{"compound": "B2BaO7Sc2", "space_group": "R32", "method": "LDA", "average electron effective mass [mₑ]": 0.58}